Simulation summary

mBEEF gives CaTiIr<sub>2</sub>Ge [I-4m2] (remark: doubtful: it includes the strain energy of another functional's geometry) a ΔH<sub>f</sub> of -0.71 eV atom⁻¹. r2SCAN+D4 gives a V<sub>Cd</sub><sup>0</sup> center (site 1 of 2) in Cd<sub>2</sub>Zn<sub>5</sub>S<sub>7</sub> [R3m] (42-atom supercell, referenced to the pure elements) (remark: doubtful: it includes the strain energy of another functional's geometry) an E<sub>f</sub> of 4.11 eV. HISS+SOC predicts that an AgSbSe(010) slab [Pnma] (6.4 Å thin film) has a computed minimum direct energy gap of 1.554 eV. vdW-DF-C09 predicts that a V<sub>Mg</sub><sup>0</sup> center in Na<sub>2</sub>MgZrSe<sub>4</sub> [P2/m] (32-atom supercell, referenced to the pure elements) (remark: doubtful: it includes the strain energy of another functional's geometry) has an E<sub>f</sub> of 4.63 eV. HSE06 predicts that a Zn<sub>Ge</sub> center in SrCo<sub>2</sub>GeP [I4mm] (1 out of 5) has a ΔE<sub>sub</sub> of 0.69 eV. HSE06 predicts that MoRu<sub>2</sub>Ni [Imm2] has a computed band-gap energy of 0.00 eV. r2SCAN-L gives Co<sub>3</sub>NiO<sub>8</sub> [R-3m] a net spin moment of 0.25 μ_B/atom. HSE06 gives a Ca<sub>2</sub>In<sub>2</sub>Bi<sub>3</sub>(110) slab [C2/m] (8.7 Å thin film) a DOS near E<sub>F</sub> (about ±0.2 eV) of 0.441 states/eV per atom. r2SCAN predicts that the (110) surface of RuNi2Cu [P4/mmm] (3.6 Å film) has a mean NN distance of 2.403 angstrom, a film thickness (nucleus to nucleus) of 1.872 angstrom and a minimum interatomic distance of 2.373 angstrom. r2SCAN gives the (10-10) surface of Cs2BiF6 [P-3m1] (16.8 Å film) an E<sub>surf</sub> of 0.17 J/m^2. r2SCAN+D3(BJ) predicts that a 2D sheet of Lu<sub>2</sub>PbCl<sub>2</sub> [R-3m] (3L) has a computed band-gap energy of 0.00 eV. r2SCAN+D3(BJ) predicts that a 2D sheet of ordered GaSe<sub>0.5</sub>S<sub>0.5</sub> [R3m] (2L) (remark: doubtful) has a valence band maximum below the vacuum level of 5.72 eV. r2SCAN predicts that a Ru<sub>2</sub>IrO<sub>6</sub>(10-11) slab [P-3m1] (11.2 Å thin film) has a DOS near E<sub>F</sub> (about ±0.2 eV) of 0.276 states/eV per atom. HSE06 predicts that a Sr<sub>Ba</sub> center in BaC<sub>2</sub> [C2/c] (1 out of 8) has a computed largest energy gap near the Fermi level of 3.421 eV and a computed E<sub>gap</sub> (HOMO-LUMO) of 3.421 eV. r2SCAN gives ZrTi<sub>2</sub>N<sub>3</sub> [I4/mmm] a DOS near E<sub>F</sub> (about ±0.4 eV) of 0.396 states/eV per atom. HSE06 gives TiTaNb<sub>2</sub>C<sub>3</sub> [R3m] a DOS near E<sub>F</sub> (about ±0.4 eV) of 0.336 states/eV per atom. r2SCAN predicts that In substituting for Ge in post-perovskite MgGeO3 [Cmcm] (8.33% In) has a unit cell dimension a of 2.839 angstrom, a unit-cell edge length b of 9.408 angstrom, a unit cell dimension c of 6.982 angstrom, an average distance from the dopant site to its 6 nearest neighbors of 2.119 angstrom and a change in cell volume per atom of 2.493 %. PBEsol gives a Pb<sub>Bi</sub> center in U<sub>3</sub>Bi<sub>4</sub> [I-43d] (doped with 12.5% lead) a DOS near E<sub>F</sub> (about ±0.4 eV) of 2.830 states/eV per atom, a spin polarisation of the electronic states near the Fermi level of 77.51 %, a net μ<sub>spin</sub> per cell of 13.28 μ_B and a largest local spin magnetic moment μ<sub>spin</sub> of 2.091 μ_B. PBEsol gives a neutral Fe vacancy in Fe2Zn2OTe3 [P2221] (32-atom cell) a mean outward relaxation of the nearest neighbours around the defect of -0.200 angstrom and a displacement d<sub>max</sub> of the most displaced host atom of 0.340 angstrom. HISS gives the (0001) Cs2I6Th surface [P-3m1] (13.7 Å film) a computed minimum direct energy gap of 4.480 eV. PET-OMat-S (machine-learned potential) gives Pd<sub>3</sub>Se [Cmcm] (remark: without LO-TO splitting) a highest phonon wavenumber at q = 0 (without LO–TO splitting) of 247 1/cm. LDA gives Se substituting for Br (2-fold site) in KBr3 [R-3m] (1 in 24) a net μ<sub>spin</sub> per cell of 1 μ_B and a largest local spin magnetic moment μ<sub>spin</sub> of 0.862 μ_B. PET-OMat-S (machine-learned potential) gives La3Y3PSb5 [P1] a ΔH<sub>f</sub> of -1.25 eV atom⁻¹. HSE06 gives a CdAs<sub>2</sub>(001) slab [P4<sub>1</sub>2<sub>1</sub>2] (15.4 Å thin film) a valence band maximum below the vacuum level of 4.93 eV. HSE06 predicts that a 2D sheet of ZrReS<sub>4</sub> [C2/m] (2L) has a valence band maximum below the vacuum level of 6.22 eV. BEEF-vdW gives Ti<sub>10</sub>Mn<sub>8</sub>FeRu [I4/mmm] (remark: doubtful: it includes the strain energy of another functional's geometry) a ΔH<sub>f</sub> of -0.32 eV atom⁻¹. HSE06 gives a Hf<sub>2</sub>Pt<sub>2</sub>InSb(110) slab [I-42d] (4.5 Å thin film) an electron affinity (EA) of 3.84 eV. HISS+SOC predicts that the (010) surface of YS2 [C2/m] (4.3 Å film) (remark: doubtful: it includes the strain energy of another functional's geometry) has an E<sub>surf</sub> of 0.65 J/m^2. PET-OMat-S (machine-learned potential) predicts that ordered Tl<sub>2</sub>Cd<sub>0.5</sub>Hg<sub>0.5</sub>SiTe<sub>4</sub> [P-42m] has a highest Γ-point phonon frequency of the simulation cell of 333.7 1/cm and an enthalpy of mixing ΔH<sub>mix</sub> from the I-42m end members Tl<sub>2</sub>HgSiTe<sub>4</sub> and Tl<sub>2</sub>CdSiTe<sub>4</sub> of -0.046 meV per atom. HSE06 predicts that a Sc<sub>3</sub>RhCo<sub>2</sub>(101) slab [P4/mmm] (5.9 Å thin film) (remark: doubtful: it includes the strain energy of another functional's geometry) has an E<sub>surf</sub> of 2.12 J/m^2. LDA predicts that a Ti<sub>Cr</sub> center in C11b Cr<sub>2</sub>Al [I4/mmm] (1 out of 18) (remark: doubtful: it includes the strain energy of another functional's geometry) has a ΔE<sub>sub</sub> of 0.16 eV. r2SCAN predicts that a Hg<sub>2</sub>SiTe<sub>4</sub>(101) slab [I-42m] (16.7 Å thin film) has an E<sub>surf</sub> of 0.15 J/m^2.